Within DFT (PBEsol), InSn3 in Fm-3m (uniaxial strain ∥ [111]: +0.8%) (remark: doubtful) is found to have an average Fermi velocity of 10.59 10⁵ m/s.